First-principles data

BEEF-vdW on rev-vdW-DF2 geometries gives an ordered monolayer of the alcohol C8H18O (R-OH → RO* + H*, R = octyl, H* on a surface anion) on bare m-ZrO$_2$($\bar{1}$11) surface (areal density 2.25 nm⁻², 1-molecule supercell) (remark: not checked against measurements) a per-molecule reaction energy ΔE$_r$ (from the uncoated surface and gaseous reactant, ΔE$_r$ < 0 favorable) of -1.35 eV. optB88-vdW on rev-vdW-DF2 geometries gives an ordered monolayer of the thiol C10H5F17S (R-SH → RS* + ½ H2, R = 1H,1H,2H,2H-perfluorodecyl) on clean platinum (111) surface (areal density 2.5 nm⁻², 1-molecule supercell) (remark: not checked against measurements) a per-molecule reaction energy ΔE$_r$ (from the uncoated surface and gaseous reactant, ΔE$_r$ < 0 favorable) of -2.73 eV. r2SCAN+rVV10 on rev-vdW-DF2 geometries gives an ordered monolayer of the thiol C12H26S (R-SH → RS* + H*, R = dodecyl, H* on a surface anion) on adsorbate-free MgO(100) (areal density 3.25 nm⁻², 2-molecule supercell) (remark: not checked against measurements; protons moved, so the layer isn't quite the equation's product) a per-molecule reaction energy ΔE$_r$ (from the uncoated surface and gaseous reactant, ΔE$_r$ < 0 favorable) of -1.59 eV. BEEF-vdW on rev-vdW-DF2 geometries gives an ordered monolayer of the carboxylic acid C3H6O2 (R-COOH → RCOO* + H*, R = ethyl, H* on a surface anion) on bare SnO$_2$(110) in the rutile structure (areal density 4.66 nm⁻², 2-molecule supercell) (remark: not checked against measurements; sensitive to the slab's thickness; not every molecule is bonded to the surface; protons moved, so the layer isn't quite the equation's product) a per-molecule reaction energy ΔE$_r$ (from the uncoated surface and gaseous reactant, ΔE$_r$ < 0 favorable) of -1.64 eV. optB88-vdW on rev-vdW-DF2 geometries gives an ordered monolayer of the phosphonic acid C10H6F17O3P (R-PO(OH)2 → RPO3* + H2, R = 1H,1H,2H,2H-perfluorodecyl) on clean rhodium (111) surface (areal density 3.22 nm⁻², 2-molecule supercell) (remark: not checked against measurements) a per-molecule reaction energy ΔE$_r$ (from the uncoated surface and gaseous reactant, ΔE$_r$ < 0 favorable) of -2.06 eV. r2SCAN+rVV10 on rev-vdW-DF2 geometries predicts that an ordered monolayer of the phosphonic acid C4H11O3P (R-PO(OH)2 → RPO3* + H2, R = butyl) on adsorbate-free NiAl(110) (areal density 4.33 nm⁻², 1-molecule supercell) (remark: not checked against measurements) has a per-molecule reaction energy ΔE$_r$ (from the uncoated surface and gaseous reactant, ΔE$_r$ < 0 favorable) of -2.45 eV and a bare-substrate work function of 4.90 eV. BEEF-vdW on rev-vdW-DF2 geometries predicts that an ordered monolayer of the carboxylic acid C13H26O2 (R-COOH → RCOO* + ½ H2, R = dodecyl) on adsorbate-free RuAl(110) (areal density 3.99 nm⁻², 1-molecule supercell) (remark: not checked against measurements; r2SCAN+rVV10's magnetism here may be an artefact) has a per-molecule reaction energy ΔE$_r$ (from the uncoated surface and gaseous reactant, ΔE$_r$ < 0 favorable) of -1.89 eV and a bare-substrate work function of 4.90 eV. rev-vdW-DF2 gives an ordered monolayer of the thiol C7H8S (R-SH → RS* + H*, R = benzyl, H* on a surface anion) on clean wurtzite ZnO(10$\bar{1}$0) (areal density 2.98 nm⁻², 1-molecule supercell) (remark: not checked against measurements) a per-molecule reaction energy ΔE$_r$ (from the uncoated surface and gaseous reactant, ΔE$_r$ < 0 favorable) of -2.29 eV and an area-normalized reaction energy with respect to the uncoated substrate and the vapor (negative values favorable) of -6.8 eV/nm². optB88-vdW on rev-vdW-DF2 geometries predicts that an ordered monolayer of the sulfonic acid C10H5F17O3S (R-SO3H → RSO3* + ½ H2, R = 1H,1H,2H,2H-perfluorodecyl) on clean aluminum (111) surface (areal density 3.63 nm⁻², 1-molecule supercell) (remark: not checked against measurements; a thicker slab binds a little more weakly) has a per-molecule reaction energy ΔE$_r$ (from the uncoated surface and gaseous reactant, ΔE$_r$ < 0 favorable) of -3.50 eV. r2SCAN+rVV10 on rev-vdW-DF2 geometries predicts that an ordered monolayer of the carboxylic acid C7H5F9O2 (R-COOH → RCOO* + ½ H2, R = 1H,1H,2H,2H-perfluorohexyl) on clean tungsten (110) surface (areal density 2.36 nm⁻², 1-molecule supercell) (remark: not checked against measurements; a carboxylate has bent over, and binds through its carbon too) has a per-molecule reaction energy ΔE$_r$ (from the uncoated surface and gaseous reactant, ΔE$_r$ < 0 favorable) of -2.96 eV. optB88-vdW on rev-vdW-DF2 geometries predicts that an ordered monolayer of the carboxylic acid C12H22O2 (R-COOH → RCOO* + H*, R = undec-10-enyl, H* on a surface anion) on clean TiO$_2$ anatase (101) (areal density 3.45 nm⁻², 2-molecule supercell) (remark: not checked against measurements) has a per-molecule reaction energy ΔE$_r$ (from the uncoated surface and gaseous reactant, ΔE$_r$ < 0 favorable) of -2.53 eV. BEEF-vdW on rev-vdW-DF2 geometries gives an ordered monolayer of the carboxylic acid C12H22O2 (R-COOH → RCOO* + ½ H2, R = undec-10-enyl) on clean molybdenum (110) surface (areal density 3.58 nm⁻², 1-molecule supercell) (remark: not checked against measurements; a carboxylate has bent over, and binds through its carbon too) a per-molecule reaction energy ΔE$_r$ (from the uncoated surface and gaseous reactant, ΔE$_r$ < 0 favorable) of -2.41 eV. optB88-vdW on rev-vdW-DF2 geometries predicts that an ordered monolayer of the thiol C6HF5S (R-SH → RS* + ½ H2, R = pentafluorophenyl) on bare Ni(111) (3.85 molecules per nm², 2 per cell) (remark: not checked against measurements) has a per-molecule reaction energy ΔE$_r$ (from the uncoated surface and gaseous reactant, ΔE$_r$ < 0 favorable) of -1.98 eV. rev-vdW-DF2 gives an ordered monolayer of the alkyne C6H10 (R-C≡CH → RCC* + ½ H2, R = butyl) on clean iridium (111) surface (areal density 3.93 nm⁻², 1-molecule supercell) (remark: not checked against measurements; a thicker slab probably binds a little more strongly) a per-molecule reaction energy ΔE$_r$ (from the uncoated surface and gaseous reactant, ΔE$_r$ < 0 favorable) of -1.94 eV and an area-normalized reaction energy with respect to the uncoated substrate and the vapor (negative values favorable) of -7.6 eV/nm². rev-vdW-DF2 predicts that an ordered monolayer of the carboxylic acid C13H23F3O2 (R-COOH → RCOO* + ½ H2, R = 12,12,12-trifluorododecyl) on clean copper (100) surface (areal density 3.16 nm⁻², 1-molecule supercell) (remark: not checked against measurements) has a per-molecule reaction energy ΔE$_r$ (from the uncoated surface and gaseous reactant, ΔE$_r$ < 0 favorable) of -1.87 eV, an area-normalized reaction energy with respect to the uncoated substrate and the vapor (negative values favorable) of -5.9 eV/nm² and a bare-substrate work function of 4.81 eV. r2SCAN+rVV10 on rev-vdW-DF2 geometries gives an ordered monolayer of the thiol C4H10S (R-SH → RS* + ½ H2, R = butyl) on uncovered β-Mo$_2$N (001) surface (areal density 3.69 nm⁻², 2-molecule supercell) (remark: not checked against measurements; r2SCAN+rVV10's magnetism here may be an artefact; the uncoated surface has a lower, rebuilt form) a per-molecule reaction energy ΔE$_r$ (from the uncoated surface and gaseous reactant, ΔE$_r$ < 0 favorable) of -2.56 eV. rev-vdW-DF2 gives an ordered monolayer of the carboxylic acid C13H23F3O2 (R-COOH → RCOO* + H*, R = 12,12,12-trifluorododecyl, H* on a surface anion) on adsorbate-free AlN(10$\bar{1}$0) (areal density 4.32 nm⁻², 2-molecule supercell) (remark: not checked against measurements) a per-molecule reaction energy ΔE$_r$ (from the uncoated surface and gaseous reactant, ΔE$_r$ < 0 favorable) of -4.87 eV and an area-normalized reaction energy with respect to the uncoated substrate and the vapor (negative values favorable) of -21.0 eV/nm². rev-vdW-DF2 predicts that an ordered monolayer of the sulfonic acid C6H6O3S (R-SO3H → RSO3* + H*, R = phenyl, H* on a surface anion) on clean hexagonal La$_2$O$_3$(0001) (areal density 2.99 nm⁻², 2-molecule supercell) (remark: not checked against measurements; includes a rearrangement of the surface) has a per-molecule reaction energy ΔE$_r$ (from the uncoated surface and gaseous reactant, ΔE$_r$ < 0 favorable) of -2.76 eV and an area-normalized reaction energy with respect to the uncoated substrate and the vapor (negative values favorable) of -8.3 eV/nm². r2SCAN+rVV10 on rev-vdW-DF2 geometries predicts that an ordered monolayer of the sulfonic acid C6H6O3S (R-SO3H → RSO3* + H*, R = phenyl, H* on a surface anion) on bare α-Al2O3(1-102) (4.11 molecules per nm², 2 per cell) (remark: not checked against measurements) has a per-molecule reaction energy ΔE$_r$ (from the uncoated surface and gaseous reactant, ΔE$_r$ < 0 favorable) of -3.98 eV. r2SCAN+rVV10 on rev-vdW-DF2 geometries predicts that an ordered monolayer of the amine C6H7N (R-NH2 → RNH2*, R = phenyl) on bare CoSi2(111), ending in a Si-Co-Si trilayer (areal density 4.1 nm⁻², 2-molecule supercell) (remark: not checked against measurements; not every molecule is bonded to the surface) has a per-molecule reaction energy ΔE$_r$ (from the uncoated surface and gaseous reactant, ΔE$_r$ < 0 favorable) of -1.00 eV. r2SCAN+rVV10 on rev-vdW-DF2 geometries predicts that an ordered monolayer of the carboxylic acid C3H6O2 (R-COOH → RCOO* + ½ H2, R = ethyl) on clean tantalum (110) surface (areal density 4.35 nm⁻², 1-molecule supercell) (remark: not checked against measurements; a carboxylate has bent over, and binds through its carbon too) has a per-molecule reaction energy ΔE$_r$ (from the uncoated surface and gaseous reactant, ΔE$_r$ < 0 favorable) of -3.82 eV. optB88-vdW on rev-vdW-DF2 geometries gives an ordered monolayer of the sulfonic acid C6H6O3S (R-SO3H → RSO3* + ½ H2, R = phenyl) on clean ruthenium (0001) surface (areal density 4.54 nm⁻², 2-molecule supercell) (remark: not checked against measurements) a per-molecule reaction energy ΔE$_r$ (from the uncoated surface and gaseous reactant, ΔE$_r$ < 0 favorable) of -2.34 eV. rev-vdW-DF2 predicts that an ordered monolayer of the sulfonic acid C8H18O3S (R-SO3H → RSO3* + H*, R = octyl, H* on a surface anion) on bare tetragonal SrTiO3(001), SrO-ended (areal density 2.2 nm⁻², 2-molecule supercell) (remark: not checked against measurements) has a per-molecule reaction energy ΔE$_r$ (from the uncoated surface and gaseous reactant, ΔE$_r$ < 0 favorable) of -3.46 eV and an area-normalized reaction energy with respect to the uncoated substrate and the vapor (negative values favorable) of -7.6 eV/nm². rev-vdW-DF2 predicts that an ordered monolayer of the amine C18H39N (R-NH2 → RNH2*, R = octadecyl) on bare WC(0001), ending in W (3.9 molecules per nm², 2 per cell) (remark: not checked against measurements) has a per-molecule reaction energy ΔE$_r$ (from the uncoated surface and gaseous reactant, ΔE$_r$ < 0 favorable) of -2.62 eV, an area-normalized reaction energy with respect to the uncoated substrate and the vapor (negative values favorable) of -10.2 eV/nm² and a bare-substrate work function of 5.18 eV.